Computed values

KTl3F4 [P4mm] was studied in HSE06 hybrid DFT, where its calculated Eg^dir equals 3.65 eV.